Simulation summary

Ca6CuPtAu (P312) / r²SCAN (remark: doubtful) / energy relative to the composition-weighted average of Ca6Pt2Au and Ca6Cu2Au in their P-31m forms: -2.678 meV/atom